{"formula": "amorphous InGaZnO4", "case": "In atom (bonded to 6 O; 3.32 Å from the defect) at an O vacancy (charge 0; the missing O was bonded to 1 In, 1 Ga and 2 Zn; nearest metals In at 1.7 Å, Zn at 1.9 Å, Zn at 2.1 Å, Ga at 2.6 Å and In at 3.3 Å)", "xc": "LAK on r2SCAN geometries", "remark": "such values missed their lab check, which had only other elements; a learned potential made the glass", "indium-115 quadrupolar coupling C_Q [MHz]": 125}
{"formula": "dimer-reconstructed Si(100)-(2×1) surface with each dimer atom capped by one H", "case": "etch step (*Si)2(*SiH)SiH + H2(g) → (*Si)(*SiH)SiH2 + *SiH (H2 breaking the Si-Si back bond), simulation cell with a 1.18 nm² cross-section parallel to the surface", "xc": "ωB97M-V//r2SCAN+rVV10 with a CCSD(T) cluster correction", "remark": "r2SCAN+rVV10 missed its lab check on barriers", "activation energy from the adsorbed state [eV]": 2.95, "transition-state energy relative to the separated reactants [eV]": 2.88, "reverse activation energy [eV]": 2.34, "overall barrier (largest rise from any state to a later one) [eV]": 2.95}
{"formula": "amorphous SiO2 with a free OH density of 1.4 nm⁻²", "case": "etch step (*O)3Si(OH) + HF(g) → (*O)3SiF + H2O(g) (HF replacing OH), scission of the 1.62 Å bond at the Si with starting Si-O bonds of 1.62, 1.64, 1.64 and 1.66 Å, in-plane cell area 1.45 nm²", "xc": "HSE06-D3(BJ)//r2SCAN+rVV10", "remark": "not checked against measurements; one patch of a glass that a learned potential made; one site of one small amorphous model; the surface is metastable, as it has a lower form", "adsorption energy ΔE_ads of the unreacted species (more negative = more strongly bound) [eV]": -0.37}
{"formula": "WF6 adsorbate on a distorted, bare cubic TaN(100) slab", "case": "undissociated, 0.65 molecules/nm²", "xc": "r2SCAN+rVV10", "remark": "a lower magnetic state wasn't used; the thin slab distorts; the surface is metastable, as it has a lower form; a bond of the surface opens", "net QTAIM charge of the adsorbate [e]": -1.92, "ΔWF on adsorption [eV]": 1.35}
{"formula": "one Ti atom on free-standing pristine hexagonal bilayer SiO2", "case": "where it lands, in a periodic sheet of 84 atoms", "xc": "r2SCAN+rVV10", "E_HOMO − E_vac (atom side) [eV]": -2.77, "E_LUMO vs. vacuum level on the side with the atom [eV]": -2.63}
{"formula": "amorphous Ga-Zn-O with Ga:Zn = 5:1", "case": "Ga atom (bonded to 5 O; to 4 O without the defect; 2.30 Å from the defect) at interstitial H (charge -1; as a hydroxyl; nearest metals Ga at 2.3 Å, Ga at 2.4 Å, Ga at 2.4 Å, Ga at 2.9 Å and Ga at 3.0 Å)", "xc": "r²SCAN", "remark": "such values missed their lab check; a learned potential made the glass; metals trap two of the electrons, and in HSE06 such forms are almost never as stable as charge +1", "NQCC C_Q for Ga-71 [MHz]": 12.4, "ηQ": 0.36}
{"formula": "Si dangling bond bonded to two C atoms and one N atom near the interface between nitrided SiO2 and 4H-SiC(11-20)", "case": "0.6 Å into the 4H-SiC from interface 1, total charge 0, reaction: Si• + H2 → Si-H + H", "xc": "HISS", "remark": "one path at one site in one model; the same calculation in HSE06 missed its lab check", "ETS − EIS [eV]": 0.55, "reverse activation energy [eV]": 0.07, "reaction energy (negative = exothermic) [eV]": 0.48}
{"formula": "beta-Si3N4", "case": "(H_{i}–B_{Si}) defect complex, net magnetization 1 μB (q = -1), 0 μB (q = -2), metastable geometry for q = -1", "xc": "DD-r2SCAN", "remark": "it has rearranged away from the named sites; one charge is never the lowest (negative U); the pair isn't bound at some charges; such values missed their lab check", "E_rel (q = -1, from the q = -2 geometry) [eV]": 0.94, "electron–phonon coupling strength (Huang–Rhys factor) in charge state -1, from the geometry of charge state -2": 11, "effective mode energy in charge state -1, one-dimensional -1/-2 configuration coordinate [meV]": 76, "E_rel (q = -2, from the q = -1 geometry) [eV]": 1.01, "electron–phonon coupling strength (Huang–Rhys factor) in charge state -2, from the geometry of charge state -1": 11, "effective mode energy in charge state -2, one-dimensional -1/-2 configuration coordinate [meV]": 85}
{"formula": "monolayer of NbOCl2 isostructural with NbOI2", "case": "at +2% strain along the halogen-bridged axis with the other axis held, relaxed from a polar start", "xc": "DFT-LDA", "remark": "not checked against measurements", "Ev vs. top-surface vacuum level [eV]": -6.122, "CBM energy referenced to the top-surface vacuum level [eV]": -5.491}
{"formula": "intermediate in the aqueous cleavage of the Si-O bond of Si(CH3)2(CH2OC(O)(C(CH3)(=CH2)))-OCH3 by acid hydrolysis with H3O⁺", "case": "3 further explicit waters, etchant at 1 mol/L, associative path; at this point: adduct", "xc": "B3LYP-D4/C-PCM", "Si(central)–O(leaving) bond length [angstrom]": 1.894}
{"formula": "the gas-phase reaction SbH2(SMe) → SbH2 + SMe", "xc": "a collision-limit estimate on ωB97M(2)//PBE0-D3(BJ)", "remark": "not checked against measurements", "log10 of the upper limit to the high-pressure-limit rate constant (s⁻¹) at 200 °C": -8.0, "log10 of the upper limit to the high-pressure-limit rate constant (s⁻¹) at 300 °C": -3.6, "log10 of the upper limit to the high-pressure-limit rate constant (s⁻¹) at 400 °C": -0.4}
{"formula": "ordered Hf0.5Zr0.5O2", "sg": "Pc, monoclinic", "case": "F_{O}, polar orthorhombic phase, Hf and Zr in alternate (001) planes, charge 0, spin 1/2, on the O site with 1 Hf and 2 Zr at a mean 2.11 Å, about C1 symmetry, nucleus: F with 2 Zr at 2.20 to 2.30 Å, 1 Hf at 2.23 Å and 1 O at 2.47 Å, part of the defect, 2.2 Å from the atom with the most spin", "xc": "r2SCAN on HSE06 geometries", "remark": "in a test radical the isotropic part was over 25% off the all-electron value", "isotropic ¹⁹F hyperfine coupling constant [MHz]": 5.49, "¹⁹F dipolar hyperfine coupling T (A∥ = A_iso + 2T) [MHz]": 6.41}
{"formula": "gas-phase dissociation ScCl2(OiPr) → ScCl(OiPr) + Cl", "xc": "r2SCAN-D4//ωB97X-D3(BJ)", "remark": "not checked against measurements", "BDE(0 K) [eV]": 5.30}
{"formula": "TiN(111), with a full layer of O in the places of the next N, and H on one O in three", "case": "reaction O-H* + MoOCl4 → O-MoCl4(OH)*, 0.93 nm² cell", "xc": "r2SCAN+rVV10", "remark": "not checked against measurements", "reaction energy from the separated reactants to the adsorbed products [eV]": -1.72}
{"formula": "the Σ3 (77-2)/(1 1 10)[1-10] asymmetric tilt grain boundary in bcc Mo", "xc": "GGA-PBEsol", "remark": "the same calculation in r2SCAN missed its lab check", "grain-boundary energy, γGB [J/m^2]": 1.499}
{"formula": "stepped (0001) surface of 4H-SiC (bilayer step height), all other surface sites capped by H", "case": "reaction Al(CH3)3(g) → Al(CH3)2* + CH3* (dissociative adsorption) at two neighbouring atoms of a step's edge (bare C and bare C), cell cross-section 2.62 nm² parallel to the surface", "xc": "transition-state theory on HSE06-D3(BJ)//r2SCAN+rVV10", "remark": "r2SCAN+rVV10 missed its lab check on barriers; a barrierless path may exist; a lower path may exist; a spin crossing wasn't calculated; its electronic state is in doubt", "log k (base 10, s⁻¹) referenced to the adsorbed state, T = 1100 °C": 7.9, "log k (base 10, s⁻¹) referenced to the adsorbed state, T = 1350 °C": 8.6, "log k (base 10, s⁻¹) referenced to the adsorbed state, T = 1600 °C": 9.1}